[PBEsol + non-self-consistent spin-orbit coupling on rescaled r2SCAN geometries] cubic columbium (Nb) (Im3̄m, #229) (remark: not checked against measurements): ballistic conductance per cross-sectional area of the bulk crystal for [110] transport at 300 K = 1.91 ×10¹⁵ S/m²
[r²SCAN] interfacial carbon interstitial in coincidence-matched Al₃Sc(111)/Ti(0001), one solute atom per 0.87 nm², matched at 1:4 surface cells, rotated by 0°, Ti strained by -1.6% and -1.6% (remark: this method missed its lab check; an idealized interface, with no sites tried inside the Ti; a lower, rearranged form isn't counted; the conductor would break within itself first): Rice-Wang ΔW_sep per solute, solute retained on the cleaved Al₃Sc surface (< 0 embrittling) = 0.80 eV, solute effect on work of separation, ΔW_sep per unit area, solute on the Al₃Sc cleavage surface = 0.15 J/m^2
[PBE0-D3(BJ)] the gas-phase reaction [GaI3]2 → 2 GaI3: heat of dissociation at 298 K = 81.9 kJ/mol, ΔrS(298 K, 1 bar) = 178 J/(mol K)
[optB88-vdW//r2SCAN+rVV10] clean (111) surface of platinum, reaction Mo(CO)6 → Mo(CO)5* + CO*, 1.07 nm² cell (remark: not checked against measurements; its electronic state is in doubt): reaction energy to the adsorbed products relative to the separated reactants (annealed surface) = -3.11 eV
[r2SCAN ΔSCF on r2SCAN+rVV10 geometries] amorphous InGaZnO₄ surface at a coverage of 6.9 OH per nm², surface O atom (bonded to H and Ga, and to Hf of the adsorbate; 0.9 Å below the adsorbate-free surface's top heavy atom) beside intact adsorbed Hf(NMe2)4, coverage 0.86 per nm² (remark: its lab check passed, but had no case like this; one small patch, and a learned potential made the glass; the surface is metastable, as it has a lower form): O 1s BE (vs. E_vac of the adsorbate-free surface, one-point calibration to experiment) = 536.33 eV, O 1s binding energy shift relative to the substrate peak = 1.78 eV, initial-state contribution to the substrate-referenced oxygen 1s binding-energy shift = 0.68 eV, final-state term of ΔEB(O 1s) relative to the substrate peak = 1.10 eV
[r2SCAN+rVV10] a free-standing (-111) film of 5 cation layers cut from monoclinic (P21/c) ZrO2, with 1 × (O replaced by 2 Cl) on each face per 44 Å² cell (remark: the same calculation in HSE06 missed its lab check; the k-mesh can miss a band edge): ionization energy from the bulk VBM averaged over both surfaces = 8.07 eV
[RPBE] one Cu adatom on strained Rh(111) (εxx = εyy = +3%) (remark: the same calculation in r2SCAN+rVV10 missed its lab check on metal adatoms; the program warned about an electronic state): adatom adsorption energy E_ads (gas-phase atom as zero, negative if bound) = -2.610 eV
[DD-r2SCAN] zinc-blende SiGe (F-43m), Pd on Si's site, an ordered alloy, net spin 1 μB at charge +1 and 0 μB at charge 0 (remark: the same atoms are lower as another defect; the spin is unsure; such values missed their lab check): E_rel (q = +1, from the q = 0 geometry) = 0.11 eV, Huang–Rhys factor S for relaxation in charge state +1 from the geometry of charge state 0 = 8.3, energy of the effective phonon mode at charge +1, 1D configuration coordinate for the +1/0 transition = 13 meV, E_rel (q = 0, from the q = +1 geometry) = 0.12 eV, Huang–Rhys factor S for relaxation in charge state 0 from the geometry of charge state +1 = 8.5, energy of the effective phonon mode at charge 0, 1D configuration coordinate for the +1/0 transition = 14 meV
[CCSD(T)//ωB97X-D3(BJ)] F-loss channel forming InHF⁻ in DEA to gaseous InHF₂ (remark: not checked against measurements): Eth (thermochemical, 0 K) = 2.79 eV
[LDA] beryllium-doped Hf₀.₅Zr₀.₅O₂ in the polar Pca2_1 phase, Be on 3.12% of cation sites with compensating V_O on 1.56% of O sites, (001) film at +2% biaxial strain, one quasi-random Zr16Hf15BeO63 cell (remark: not checked against measurements): lattice constant a = 5.294 Å, lattice constant b = 5.095 Å, lattice constant c = 4.967 Å
[HSE06] O vacancy with added NH near the interface of amorphous SiO₂ on amorphous InGaZnO₄, 3.3 Å into the amorphous InGaZnO4 from interface 1 (remark: one site in one model; the passivant doesn't stay bonded at the defect): spin-only total magnetic moment of the supercell, charge state +3 = 1 μ_B, peak single-atom spin from Hirshfeld population analysis, on N, in the +3 charge state = 0.63 μ_B
[r2SCAN-D4/SMD//B3LYP-D4 with no outer waters] the aqueous half-reaction [RuF(OH)(H2O)4]²⁺ + H⁺ + e⁻ ⇌ [RuF(H2O)5]²⁺ (remark: the same calculation in ωB97M-V/SMD missed its lab check; the method's mean absolute error on like measurements is 0.26 V): standard redox potential (vs. SHE) = 0.80 V